formula & system & functional & remark & result \\
\hline
step from Si$_3$H$_8$* + Cl* to SiH$_3$SiH$_2$SiH$_2$* + HCl* on the C49-TiSi$_2$(021) slab terminated by silicon (axes chosen so that b > c > a) & - & optB88-vdW//rev-vdW-DF2 & the same calculation in rev-vdW-DF2 missed its lab check; an adsorbate has partly split & activation barrier from the separately adsorbed reactants 1.94 eV \\
gas-phase reaction SiCl(CH3)3 + Si(CH3)(OSiH3)3 → Si(CH3)4 + SiCl(OSiH3)3 & second reactant: a molecular model of a methyl; surface modeled: a low-k organosilicate & ωB97X-D3(BJ) & - & Si-C distance (new bond in the first product) 1.88 Å; Si-C Mayer bond order (new bond in the first product) 1.12; Hirshfeld charge on the Si in the first product 0.39 e; Si-Cl distance (new bond in the second product) 2.06 Å; Si-Cl Mayer bond order (new bond in the second product) 1.12; Hirshfeld charge on the Si at the reaction site in the second product 0.57 e \\
H(ads) on bare Mo(110), atomic adsorption & coverage 0.89 per nm² & RPBE & - & shortest bond from adsorbate H to surface Mo 1.94 Å \\
gas-phase ion-pair formation e⁻ + GeMe(OMe) → GeMe⁺ + OCH3⁻ + e⁻ & - & B2GP-PLYP-D3(BJ)//ωB97X-D3(BJ) & not checked against measurements & thermochemical threshold energy at 0 K 9.38 eV \\